HSE06+D3 gives NS (space group P21/c) (at 1.5 GPa) a D_calc of 2.362 g cm⁻³, a ⟨d_NN⟩ of 1.622 Å, a minimum first-shell coordination distance d_min of S of 1.622 Å, a longest S bond length in the first coordination shell of 1.627 Å and a volume change of -11.11 %. In the lab, NS (P21/c) at ambient pressure shows a density of 2.22 g/cm³ (288 K).

DFT (PBEsol) gives Ca8N2Sb2TeSe (space group Amm2) a ΔE_f of -1.3 eV atom⁻¹.

PET-OMat-S (machine-learned potential) gives CaCu2Ag2 (space group I4/mmm) a C44 of 23.05 GPa, a Poisson's ratio (Hill) of 0.385, a polycrystalline longitudinal sound velocity of 3.666 km s⁻¹, a transverse acoustic velocity v_T in polycrystalline form of 1.587 km s⁻¹ and a θ_D from the mean sound velocity of 199.2 K.

r2SCAN meta-GGA gives HfTi2VN4 (space group P3m1) a bulk resistivity at room temperature of 91 micro-ohm cm.

DFT (PBEsol) predicts that PtZn2Ge (space group P6_3/mmc) has a ΔE_f of -0.3 eV atom⁻¹.

AM05 predicts that PbZn3Se2Te2 (space group Pm) has an atomic volume of 29 Å³ per atom.

OFR2 gives Mo (space group Im-3m) (+0.8% biaxial strain in the (111) plane) a calculated band gap of 0.0 eV. In the lab, unstrained Mo (Im-3m) shows a band gap of 0 eV (a metal, no gap).

HSE06 hybrid DFT predicts that Al2HF5 (space group C2) has a calculated band gap of 8.6 eV.